DFT results

SrNiAs2 (Cmcm, No. 63) by vdW-DF => calculated band gap 0.00 eV
hexagonal lithium antimonide (P6_3/mmc, No. 194) by WC => calculated widest gap near the Fermi level 0.470 eV, calculated gap between filled and empty levels 0.470 eV [measured: band gap = 1.0 eV (hexagonal, n-type)]
La2Cu2SO3 (R-3m) by MACE-MPA-0 (machine-learned potential) => elastic constant C11 93.22 GPa, elastic constant C12 63.17 GPa, elastic constant C13 58.28 GPa, elastic constant C33 135.4 GPa, elastic constant C44 -1.43 GPa, highest zone-centre vibration of the computed cell 634.0 cm⁻¹
Sc3In2Ga2N7 (R3m) by r2SCAN+SOC => calculated widest gap near the Fermi level 2.088 eV, calculated gap between filled and empty levels 2.088 eV
Hf4FePt(101) surface (P4/mcc, No. 124), thickness t = 8.3 Å by r2SCAN+rVV10 => work function 3.95 eV
KNa2VO4 (I-42m, No. 121) by vdW-DF-cx (remark: doubtful) => hole mass (harmonic mean over directions) 3.854 m_e
theta-manganese mononitride (I4/mmm, No. 139), Ni substitutional on Mn, site fraction 1/16 by BEEF-vdW => density of states within about 0.4 eV of the Fermi level 0.462 states/eV per atom, spin polarisation near the Fermi level 9.69 %, largest spin moment on one atom 3.247 μB
K2MgH4(100) surface (I4/mmm, No. 139), thickness t = 10.0 Å by HSE12s (remark: doubtful: it includes the strain energy of another functional's geometry) => surface energy 0.36 J/m²
PtAl4Si (P4/mmm, No. 123), neutral vacant Si site, 24-atom cell, chemical potentials of the pure elements by SCAN+rVV10 (remark: doubtful: it includes the strain energy of another functional's geometry) => formation energy 0.95 eV
Nb2Mo3S7Se3 (Cm, No. 8) by rVV10 => formation energy -0.94 eV per atom
V2Pd2C (R-3m), (10-11) surface, 4.9 Å film by HSE06 => work function 4.24 eV
LaO2 (Immm, No. 71), Zr substitutional on La, site fraction 1/10 by r2SCAN+D3(BJ)-ATM => substitution energy 0.95 eV